Calculated properties

Formula & Symmetry & Case & Functional & Remark & Result \\
\hline
InSb$_2$O$_4$Cl & #123 & - & DFT (LDA) & - & calculated band-gap energy 0.97 eV \\
Mg$_2$Ni$_3$P & #194 & (10-10) face, 12.7 Å thin film & BEEF-vdW & doubtful: it includes the strain energy of another functional's geometry & surface energy 1.50 J m-2 \\
In$_3$P$_2$As & #31 & (100) face, 4.2 Å thin film & r²SCAN+D4+SOC & - & calculated smallest direct gap 2.081 eV \\
VCuZn$_6$ & #123 & neutral antisite vanadium on the zinc sublattice (next to 2 Cu, 2 V and 8 Zn), 32-atom supercell & HSE12s & - & DOS near E$_F$ (about ±0.4 eV) 0.282 states/eV per atom \\
In$_5$GaP$_2$Sb$_4$ & #25 & neutral indium vacancy (V$_\text{In}$) (site 5 of 5), relative to the pure elements, supercell of 24 atoms & r²SCAN+D3(BJ) & - & defect formation enthalpy ΔH$_f$ 3.12 eV \\
Mg$_4$N$_2$HF & #74 & - & hybrid DFT (HSE06) & - & average bond length from H to its 6 closest atoms 2.387 angstrom \\
La$_5$PtZn$_4$ & #123 & - & DFT (r2SCAN) & - & E$_{form}$ -0.50 eV per atom \\
TaRuNi4 & F-43m & neutral Ni vacancy, 24-atom cell & PBEsol+DMFT & - & largest local d moment surviving at long times in the paramagnet 0.283 Bohr magnetons; largest instantaneous d-electron local moment 1.541 Bohr magnetons \\
Ta$_2$Co$_5$NiAl$_4$ & #139 & - & DFT (r2SCAN) & - & DOS near E$_F$ (about ±0.4 eV) 0.536 states/eV per atom; formation energy referenced to the P4/mmm phases of TaCo$_3$Al$_2$ and TaNi$_3$Al$_2$ 3.070 meV atom⁻¹ \\
TlCO2H & - & slab cut parallel to the (001) plane, ca. 9 Å thick & HISS & - & calculated smallest direct gap 4.458 eV \\
TiNb$_4$Mo$_5$ & #123 & (101) face, 12.5 Å thin film & BEEF-vdW & - & E$_{vac}$ − E$_F$ 3.99 eV \\
La$_2$CoAg & #11 & (010) face, 8.9 Å thin film & DFT (r2SCAN) & - & surface energy 0.65 J m-2 \\
TiRuO3 & P21/m & (110) surface, 10.8 Å film & DFT (r2SCAN) & - & electron affinity χ 4.30 eV \\
Ag5Cu3 & Cm & - & r²SCAN+rVV10 & - & DOS near E$_F$ (about ±0.4 eV) 0.272 states/eV per atom \\
FeTi$_2$Si$_2$ & #12 & (010) face, 7.5 Å thin film & DFT (r2SCAN) & - & DOS near E$_F$ (about ±0.2 eV) 0.617 states/eV per atom; spin polarisation near the Fermi level -9.52 %; largest local spin magnetic moment μ$_{spin}$ 2.455 Bohr magnetons \\
Ba$_4$As$_2$ClI & #10 & bromine-for-chlorine substitution (Br$_\text{Cl}$), substitution level 1/4 & hybrid DFT (HSE06) & - & calculated largest energy gap near the Fermi level 1.803 eV; calculated E$_{LUMO}$ − E$_{HOMO}$ 1.803 eV \\
Ca$_2$MgS$_3$ & #71 & (001) face, 11.6 Å thin film & r²SCAN+D3(BJ) & - & ionization energy 4.43 eV \\
TaAlB & Cmcm & (001) surface, 4.6 Å film & r²SCAN+SOC & - & E$_{vac}$ − E$_F$ 4.14 eV \\
bixbyite In2O3 & Ia-3 & Ni substituting for In (site 1 of 2), 1 in 16 & r²SCAN+rVV10 & - & energy of substitution 3.30 eV \\
Ti$_4$GaAlN$_2$ & #187 & - & r²SCAN+rVV10 & - & DOS near E$_F$ (about ±0.4 eV) 0.419 states/eV per atom \\
NbAuSe$_2$ & #194 & - & PET-OMAD-S (machine-learned potential) & without LO-TO splitting & highest-frequency Γ mode without LO–TO splitting 347 cm⁻¹ \\
BaGe7P12 & R-3 & As substituting for P (site 1 of 2), 1 in 24 & DFT (r2SCAN) & - & energy of substitution 0.07 eV \\
Hf$_3$ZrBi$_2$P$_2$ & #156 & - & hybrid DFT (HSE06) & doubtful: it includes the strain energy of another functional's geometry & E$_{form}$ -1.00 eV per atom \\
MgHgZn$_4$Te$_6$ & #8 & - & hybrid DFT (HSE06) & - & calculated largest energy gap near the Fermi level 1.659 eV; calculated E$_{LUMO}$ − E$_{HOMO}$ 1.659 eV \\